Calculated properties

Q: What does ωB97X-D3(BJ) give for the gas-phase protolysis Ir(CH2CHCHCH2)Cp + N2H4 → Ir(CH2CHCHCH2)(NH2NH) + CpH?
A: The Ir-N distance (new bond in the first product) is 1.99 Å, the Ir-N Mayer bond order (new bond in the first product) is 1.32, the Hirshfeld charge on the Ir in the first product is 0.10 e, the H-C distance (new bond in the second product) is 1.11 Å and the H-C Mayer bond order (new bond in the second product) is 0.92.